Formula, Space group, System, measured, Functional, Remark, Result
TiSi4C5, #160, +2% (0001) biaxial strain, -, PBEsol, -, "hole effective mass (harmonic mean over directions) 0.804 m₀; total energy per atom referenced to zero strain 13.28 meV atom⁻¹; average in-plane normal stress (+ tensile, − compressive) 9.495 GPa"
ZrGeSi4N8, #82, -, -, GFN1-xTB (tight binding), doubtful, hole effective mass (harmonic mean over directions) 7.674 m₀
In2ZnF4, #139, -, -, PBEsol, -, hole effective mass (harmonic mean over directions) 1.274 m₀
Hg3Zn5S8, #156, -, -, AM05, -, hole effective mass (harmonic mean over directions) 0.370 m₀
zinc-blende GaAs, -, "uniaxial strain ∥ [001]: -3%, transverse dimensions constant", unstrained GaAs (F-43m): hole mass 0.45 m_e (valence band mass), PBE, doubtful: the gap is so narrow that the bands may be inverted, hole effective mass (harmonic mean over directions) 0.044 m₀
ferroelectric LiNbO3, #161, "(11-20) biaxial strain, ε∥ = +3%, ε⊥ = 0", -, PBEsol, -, "hole effective mass (harmonic mean over directions) 2.175 m₀; total energy per atom referenced to zero strain 14.34 meV atom⁻¹; average in-plane normal stress (+ tensile, − compressive) 7.228 GPa"
SrPbHfTiO6, #47, +3% (001) biaxial strain, -, PBEsol, -, "hole effective mass (harmonic mean over directions) 0.480 m₀; total energy per atom referenced to zero strain 22.23 meV atom⁻¹; average in-plane normal stress (+ tensile, − compressive) 9.050 GPa"
MgCdZn2O4, #6, +4.5% shear deformation between [100] and [010], -, WC, -, hole effective mass (harmonic mean over directions) 0.525 m₀; total energy per atom referenced to zero strain 2.497 meV atom⁻¹; shear stress τ 1.365 GPa